DFT results

| Formula | Case | Method | Remark | Isotropic hyperfine constant A_iso of ¹¹⁵In [MHz] | Smallest-magnitude principal value of the ¹¹⁵In hyperfine tensor [MHz] | Middle eigenvalue of the In-115 hyperfine matrix (ordered by magnitude) [MHz] | Principal hyperfine parameter Aii of ¹¹⁵In (largest in magnitude) [MHz] |
|---|---|---|---|---|---|---|---|
| InGaZnO4 in a low-density amorphous state at 4.75 g/cm³ | In atom (neighbours O at 2.07, 2.10, 2.11, 2.23, 2.41 and 2.54 Å; nearest metal In at 3.13 Å; 5.54 Å from the defect) at an O vacancy holding one H (charge 0; as H on metal; the missing O was bonded to 3 In; nearest metals In at 2.3 Å, In at 2.3 Å, In at 3.0 Å, Zn at 3.2 Å and Ga at 3.2 Å) | LAK on r²SCAN geometries | not checked against measurements; a learned potential made the glass; the isotropic part lacks core polarization; this form is never the stable one in HSE06 | 56.3 | 54.8 | 56.5 | 57.5 |
| a-InGaZnO (In:Ga:Zn = 2:3:1) | In atom (neighbours O at 2.08, 2.14, 2.16, 2.21, 2.41 and 2.43 Å; nearest metal Ga at 3.08 Å; 5.07 Å from the defect) at an O vacancy with one H 3.4 Å away (charge 0; as H on metal; the missing O was bonded to 2 In and 2 Ga; the metals nearest to the vacant site are In at 2.2 Å, In at 2.3 Å, Zn at 2.4 Å, In at 2.7 Å and Ga at 3.2 Å) | r2SCAN | not checked against measurements; a learned potential made the glass; this method's Ga and In couplings were 30 to 70% too small in two measured radicals; the isotropic part lacks core polarization; this form is never the stable one in HSE06 | 108 | 107 | 108 | 110 |